Formula, Symmetry, Method, Remark, Theoretical minimum direct energy gap [eV], Theoretical band gap with SOC [eV]
NdCrS3, Pnma, hybrid DFT (HSE06), 4f levels left out, 1.02, 1.00